First-principles data

| Crystal | Space group | Case | Method | Remark | Result |
|---|---|---|---|---|---|
| FeNi4 | R-3m | Co substituting for Ni (next to 3 Fe and 9 Ni), 1 in 28 | DFT-r2SCAN | - | substitution energy E_sub 0.03 eV |
| NdAl3B4O12 | R32 | - | TASK | doubtful: the run may have ended in a false, metastable or unconverged electronic or spin state | theoretical maximum bandgap in the neighbourhood of the Fermi energy 1.664 eV; theoretical E_gap (HOMO-LUMO) 0.000 eV |